Simulation summary

With hybrid DFT (HSE06), we obtain for Ti-site Pt (Pt_{Ti}) in rutile TiO₂ in #136 (charge +2, spin 1, about C1 symmetry, nucleus: Ti with 6 O at 1.81 to 2.14 Å, 2.14 Å from the atom with the most spin, mean of 2 alike) (remark: hardly checked against measurements for such a metal) a principal ⁴⁷Ti hyperfine value (smallest in size) of 1.06 MHz, a principal ⁴⁷Ti hyperfine value (middle in size) of 1.32 MHz, a principal ⁴⁷Ti hyperfine value (largest in size) of 1.37 MHz and a core-polarization part of the isotropic ⁴⁷Ti hyperfine coupling of -0.35 MHz.

Calculations on an F atom (in F2N; bonded to N; one of 2 alike) of reacted NF3 (split into F2N (on Ge) and F (on Ge)) on H-terminated Ge(100)-(2×1) (one H per dimer atom) (areal coverage of 0.78 per square nanometer) with HSE06 ΔSCF on r2SCAN+rVV10 geometries (remark: not checked against measurements; other products may be lower; less sure, as electrons probably drifted into a level that the hole pulls down) yield a core-level F 1s binding-energy shift (relative to F bonded to N in gaseous NF3) of -4.54 eV.

Calculations on the band of the torsion of OH bonded to Si (one mode per cell) at the reacting site before the step O-H* + SiMe3(OEt) → O-SiMe2(OEt)* + CH4 on amorphous SiO2 with 4.1 OH per nm² (1.5 nm² cell) with r2SCAN+rVV10 (remark: such values missed their lab check in r2SCAN+rVV10; one small patch, and a learned potential made the glass; less sure, as it couples to atoms that were held) yield a harmonic wavenumber of 504 cm-1 and a harmonic wavenumber with D in place of H of 365 cm-1.

With PBEsol on HSE06 geometries, we obtain for Al-site Cr (Cr_{Al}) in w-AlN (charge -1, spin 2, about C3v symmetry, nucleus: Al with 4 N at 1.88 to 1.90 Å, 5.36 Å from the atom with the most spin, mean of 6 alike) (remark: the isotropic part lacks core polarization) an isotropic ²⁷Al hyperfine coupling a of 0.61 MHz and an axial ²⁷Al hyperfine coupling b (A∥ = a + 2b) of 0.14 MHz.

With DFT (r2SCAN), we obtain for S substitution for Si at the (114)[11̄0] symmetric tilt GB in C11b-type MoSi₂ (solute on the Si site 0.2 Å away from the interface plane, boundary area of 0.81 nm² per solute atom) (remark: not checked against measurements) a segregation energy from a substitutional site in bulk MoSi2 (negative if bound) of -0.85 eV.

With DFT (r2SCAN), we obtain for an O atom (bonded to 1 In and 2 Ga; 3.34 Å from the defect) at an O vacancy holding one H (charge +1; as H on metal; the missing O was bonded to 1 In and 3 Ga; nearest metals Ga at 1.9 Å, Ga at 1.9 Å, Ga at 2.4 Å, In at 2.7 Å and Ga at 3.2 Å) in a-InGaO (In:Ga = 1:2) (remark: not checked against measurements; a learned potential made the glass; without the cell's charged background, about 0.2 eV higher per unit of positive charge; with the core hole its sign may differ) an initial-state O 1s binding-energy shift (relative to its element's mean in the defect-free film) of -0.10 eV and an initial-state O 1s binding-energy shift (relative to the same atom without the defect) of 0.10 eV.

With DD-PBE0 on HSE06 geometries, we obtain for a pair made of Si-site vanadium and C-site F in 4H-SiC (4H polytype, charge +3, spin 1/2, on the quasi-cubic site of C and the quasi-cubic site of Si, about C1 symmetry, nucleus: Si with 4 C at 1.86 to 1.90 Å, 3.23 Å from the atom with the most spin) a net spin on the atom (in its Voronoi cell) of 0.005 electrons.

With r2SCAN+rVV10, we obtain for the ligand transfer F* + GaCl3 → Cl* + GaFCl2, which hands Cl to a top Ga atom (originally bonded to 3 F and 2 O) on fluorinated β-Ga2O3(010), with 11.6 F per nm² (1.37 nm² cell) (remark: not checked against measurements; the surface is metastable, as it has a lower form) an energy of the most strongly bound state found (relative to the separated reactants) of -2.22 eV.

With r2SCAN ΔSCF on r2SCAN+rVV10 geometries, we obtain for a surface O atom (bonded to H and 2 La, and to C of the adsorbate; donating an H bond to O; 0.1 Å above the adsorbate-free surface's top heavy atom) beside intact adsorbed HCOOH on hydroxylated hexagonal La2O3(0001), with 10.0 OH per nm² (coverage 0.83 per nm²) (remark: its lab check passed, but had no case like this; one of several forms of this termination; the surface is metastable, as it has a lower form; the substrate's O line converged slowly; at best metastable, as a reacted form is lower; a bond of the surface opens; a little less sure, as it converged slowly) a core-level O 1s binding-energy shift (relative to the substrate's own line) of 4.07 eV and a final-state (screening) part of the O 1s shift (relative to the substrate's own line) of 1.51 eV.

With ωB97M-V/SMD//B3LYP-D4, we obtain for the third transition state in the aqueous cleavage of the Si-Si bond of Si(SiH3)(OH)2-SiH3 (a cluster model of silicon) by F⁻ (6 further explicit waters, etchant at 1 mol/L, associative path; at this point: H transfer) an intrinsic atomic orbital charge on the central Si of 1.55 e and an intrinsic atomic orbital charge on the leaving Si of -0.08 e.

With r2SCAN+rVV10, we obtain for Os/Pt(111) (single adatom) (remark: this method missed its lab check on metal adatoms; the program warned about an electronic state) an adsorption energy from the free atom (negative if bound) of -5.530 eV.

With r2SCAN on HSE06 geometries, we obtain for Mg-site Ga (Ga_{Mg}) in MgO in #225 (charge 0, spin 1/2, about Oh symmetry, nucleus: O with 5 Mg at 2.06 to 2.11 Å and 1 Ga at 2.19 Å, 2.19 Å from the atom with the most spin, mean of 6 alike) (remark: this charge is never the stable one; in a test radical the isotropic part was over 25% off the all-electron value) an isotropic ¹⁷O hyperfine coupling a of -123 MHz and an axial ¹⁷O hyperfine coupling b (A∥ = a + 2b) of -10.4 MHz.